DFT results

formula  symmetry  method  net moment [μB per atom]
AgBiOBr2  P21/m  PBEsol  0.0